First-principles data

HSE06 run on bowieite (rhodium(III) sulfide), (010) face, 6.0 Å film finished: E_vac − E_VBM = 5.8 eV
LDA run on plumboselite (Pb3SeO5) (Cmc21), sheet, 1 layer finished: E_vac − E_VBM = 5.7 eV
PBEsol run on TaMo intermetallic (P4mm, #99), (110) face, 9.0 Å film finished: WF = 4.6 eV
MS-B86bl run on delafossite AgInO2 (R-3m), Sc substituting for In, 1 in 7 (remark: doubtful: it includes the strain energy of another functional's geometry) finished: substitution energy = -4.9 eV
HSE06 run on AgF (silver fluoride) (P63/mmc, #194), (10-10) face, 13.2 Å film (remark: doubtful) finished: calculated band gap = 1.0 eV; vs experiment: bulk AgF (phase not stated): band gap = 2.8 eV (single crystal, indirect)
HSE06 run on CdHgSSe (P3m1), I substituting for S (next to 4 Cd), 1 in 9 (remark: doubtful: it includes the strain energy of another functional's geometry) finished: substitution energy = 1.0 eV
PBEsol run on Ca2SnO4 (Pbam), (100) surface, 5.7 Å film finished: calculated band gap = 1.7 eV; vs experiment: bulk Ca2SnO4 (Pbam): band gap = 5.05 eV
r²SCAN run on barium lead zirconium oxide (BaPbZr2O6) (Cm, #8), neutral H at an interstitial site, 30-atom cell finished: displacement d_max of the most displaced host atom = 0.932 Å
r²SCAN run on Fe2PdNi (I4/mmm), (100) surface, 7.2 Å film finished: WF = 4.4 eV
HSE06 run on Pt5Ni4Cu intermetallic (P4/mmm, #123), Ga-for-Pt substitution (site 1 of 3), 20% Ga finished: density of states within about 0.4 eV of the Fermi energy = 0.369 states/eV per atom, spin polarization P close to the Fermi level = -27.29 %, total magnetic moment per cell = 3.844 μB, max. atomic spin moment m_s = 1.284 μB
PBEsol run on Ba2PtNi (R3m), neutral Ni vacancy, 28-atom cell, from the pure elements finished: defect formation energy = 0.3 eV
r²SCAN run on B2 CoTi (Pm-3m, #221), Ag-for-Ti substitution, 6.25% Ag finished: unit-cell parameter a = 2.987 Å, average distance from the dopant site to its 8 nearest neighbors = 2.693 Å, relative variation of the volume per atom = -0.213 %
PBEsol run on rock-salt ScAs (Fm-3m), (001) surface, 13.5 Å film finished: surface energy γ = 0.8 J m⁻²
r²SCAN+D3(BJ)-ATM run on TaFr2OCl5 (I4mm, #107), (100) face, 7.1 Å film (remark: doubtful: it includes the strain energy of another functional's geometry) finished: surface energy γ = 0.1 J m⁻²
r²SCAN+D3(BJ)-ATM run on ScRhPtIn intermetallic (I-4m2, #119), (100) face, 12.8 Å film (remark: doubtful: it includes the strain energy of another functional's geometry) finished: surface energy γ = 1.8 J m⁻²
HISS run on strontium zinc fluoride (SrZn2F6) (C2/m, #12), (010) face, 6.0 Å film (remark: doubtful: it includes the strain energy of another functional's geometry) finished: surface energy γ = 0.5 J m⁻²
SevenNet-l3i5 (machine-learned potential) run on CdO (cadmium oxide) (P3m1, #156), In-for-Cd substitution (site 2 of 6), 1 in 24 finished: substitution energy = -1.2 eV
PBEsol run on MnMg4STe4 (I-4, #82) finished: average volume per atom = 30 Å³/atom
r²SCAN+SOC run on Ga4InPSb4 (R3m, #160), (11-20) face, 4.3 Å film finished: E_vac − E_VBM = 5.2 eV
r²SCAN run on LaSF (lanthanum fluorosulfide) (P-6m2, #187), (11-20) face, 12.3 Å film finished: EA = 3.1 eV
HSE06 run on PdSbF6 (Fm-3m, #225), (001) face, 4.2 Å film (remark: doubtful: it includes the strain energy of another functional's geometry) finished: surface energy γ = 0.0 J m⁻²
LDA run on InSiTe3, neutral In vacancy defect in a sheet, 30-atom cell finished: calculated energy separation between the highest filled and lowest empty states = 0.000 eV
r²SCAN run on calcium gold silicide (Ca3Au8Si3) (P-1, #2), Cu-for-Au substitution (site 4 of 4), 1 in 16 (remark: doubtful: it includes the strain energy of another functional's geometry) finished: substitution energy = 0.2 eV
rVV10 run on InSb3SeTe5 (R3m, #160), neutral Se-on-Sb antisite (site 3 of 3), 40-atom cell, from the pure elements finished: defect formation energy = 1.0 eV